Computed values

According to HSE, orthorhombic AgInS2 (silver indium disulfide) (Pna21, #33) has a formation energy of -0.56 eV per atom.

At the GGA-PBE level, tetragonal BaCaSc2O5 (barium calcium scandium oxide) (P4/mmm, #123) shows a density of 4.46 g/cm³, an energy above competing phases of 53 meV/atom and a cohesive energy of 6.24 eV/atom.

According to the RPA on the volume (on PBEsol's orbitals), orthorhombic Li5BO4 (Pmmn, #59) has a volume by the RPA of 7.99 Å³ per atom.

At the HSE06+D3 level, tetragonal HfSnO4 (hafnium tin oxide) (I41/a, #88) shows a computed least direct gap of 5.11 eV, a density of 9.05 g/cm³ and an energy above competing phases of 77 meV/atom.

At the r²SCAN level, SrRh3Sn2 (P6/mmm) shows a net magnetic moment of 0.00 μB per atom.

According to GGA-PBE, M-fergusonite thulium orthoniobate has a density of 7.39 g/cm³ and an energy above competing phases of -85 meV/atom.

At the r2SCAN+rVV10 level, AgGaSnSe4 (I-4) shows a density of 5.48 g/cm³ and a cohesive energy of 3.40 eV/atom. Experiment gives AgGaSnSe4 (tetragonal) a density of 5.419 g/cm³ (calculated from X-ray cell).

According to GGA-PBE, monoclinic Mn2Co2As3S (Pm, #6) has a formation energy of -0.26 eV per atom.

According to r²SCAN, YCrSe3 (Pnma) has a density of 5.69 g/cm³ and a cohesive energy of 4.51 eV/atom.

According to GGA-PBE, trigonal BeZrN2 (beryllium zirconium nitride) (P3m1, #156) has a volume of 10.7 Å³ per atom.

According to r²SCAN, Sc5Ga3 (Cmmm) has a density of 4.42 g/cm³, an energy above competing phases of 111 meV/atom, a cohesive energy of 4.08 eV/atom and a states at Fermi level of 0.80 per eV per atom.

At the r2SCAN+U level, orthorhombic Mn2(SO3)(OH)2 (Pnma, #62) shows a density of 3.40 g/cm³ and an energy above competing phases of 52 meV/atom.

At the r²SCAN level, hexagonal Hf-Au-Al compound HfAuAl (P-6m2, #187) shows a net magnetic moment of 0.00 μB per atom.

At the r²SCAN level, monoclinic TlFe2Se2 (thallium iron selenide) (C2/m, #12) shows a volume of 21.5 Å³ per atom.

At the a study of an altermagnet's splitting in HSE06 (with r2SCAN's k-mesh correction) level, CaMn2Cu3P3 (Amm2) shows a mean altermagnetic splitting in HSE06 of 0.084 eV.

According to r2SCAN+rVV10, LuAgSe2 (P212121) has a volume of 23.4 Å³ per atom.